Computed values

compound	symmetry	theory	result
LaV2Ir2 intermetallic	I4/mmm	r2SCAN	5d orbital population per La atom (occupied states) 2.3; band center ε_5d − EF of occupied La states -2.55 eV; 4f orbital population per La atom (occupied states) 0.2; band center ε_4f − EF of occupied La states -2.19 eV; 3d orbital population per V atom (occupied states) 3.8; band center ε_3d − EF of occupied V states -2.38 eV
lead tin selenide PbSn3Se4	Cmmm	r2SCAN+rVV10	4p orbital population per Se atom (occupied states) 4.5; band center ε_4p − EF of occupied Se states -3.46 eV
CaCuIn3 intermetallic	Pnma	r2SCAN	3d orbital population per Cu atom (occupied states) 9.7; band center ε_3d − EF of occupied Cu states -3.44 eV; 5s orbital population per In atom (occupied states) 1.2; band center ε_5s − EF of occupied In states -5.53 eV; 5p orbital population per In atom (occupied states) 2.4; band center ε_5p − EF of occupied In states -3.00 eV
Y2Co2In intermetallic	C2/c	r2SCAN	5p orbital population per In atom (occupied states) 2.6; band center ε_5p − EF of occupied In states -2.22 eV
lanthanum rhodium iridium boride La2Rh2Ir3B4	Fmmm	r2SCAN	5d orbital population per Ir atom (occupied states) 7.8; band center ε_5d − EF of occupied Ir states -3.97 eV; 2p orbital population per B atom (occupied states) 2.4; band center ε_2p − EF of occupied B states -4.66 eV
Hf3MnRh2 intermetallic	P4/mmm	r2SCAN	5d orbital population per Hf atom (occupied states) 2.9; band center ε_5d − EF of occupied Hf states -2.93 eV; 3d orbital population per Mn atom (occupied states) 6.0; band center ε_3d − EF of occupied Mn states -1.48 eV; 4d orbital population per Rh atom (occupied states) 8.3; band center ε_4d − EF of occupied Rh states -3.51 eV
C12H14Cl2N2OSZn	P-1	r2SCAN+rVV10	2p orbital population per C atom (occupied states) 2.9; occupied C 2p band centre relative to the VBM -4.92 eV; 2p orbital population per O atom (occupied states) 4.9; occupied O 2p band centre relative to the VBM -3.01 eV; 3p orbital population per S atom (occupied states) 2.7; occupied S 3p band centre relative to the VBM -4.27 eV
AgAlSi3O8	P-1	r2SCAN	4d orbital population per Ag atom (occupied states) 9.9; occupied Ag 4d band centre relative to the VBM -0.99 eV; 3p orbital population per Al atom (occupied states) 0.7; occupied Al 3p band centre relative to the VBM -4.62 eV; 3p orbital population per Si atom (occupied states) 0.9; occupied Si 3p band centre relative to the VBM -5.66 eV
Fe2Rh3Zn intermetallic	P4/mmm	r2SCAN	3d orbital population per Fe atom (occupied states) 6.4; band center ε_3d − EF of occupied Fe states -4.11 eV; 4d orbital population per Rh atom (occupied states) 8.5; band center ε_4d − EF of occupied Rh states -2.95 eV; 3d orbital population per Zn atom (occupied states) 10; band center ε_3d − EF of occupied Zn states -7.23 eV
(H3O)Nd(SO4)2	P2_1/c	r2SCAN+rVV10	5d orbital population per Nd atom (occupied states) 1.1; occupied Nd 5d band centre relative to the VBM -3.98 eV; 1s orbital population per H atom (occupied states) 0.4; occupied H 1s band centre relative to the VBM -8.52 eV; 3p orbital population per S atom (occupied states) 1.2; occupied S 3p band centre relative to the VBM -6.04 eV
LaRuCuGa2	P4/nmm	r2SCAN	5d orbital population per La atom (occupied states) 2.1; band center ε_5d − EF of occupied La states -2.45 eV; 4f orbital population per La atom (occupied states) 0.2; band center ε_4f − EF of occupied La states -1.44 eV; 4d orbital population per Ru atom (occupied states) 7.4; band center ε_4d − EF of occupied Ru states -1.73 eV
In8GaBi2	Immm	r2SCAN	5s orbital population per In atom (occupied states) 1.3; band center ε_5s − EF of occupied In states -4.69 eV; 5p orbital population per In atom (occupied states) 1.7; band center ε_5p − EF of occupied In states -3.49 eV; 4s orbital population per Ga atom (occupied states) 1.4; band center ε_4s − EF of occupied Ga states -5.16 eV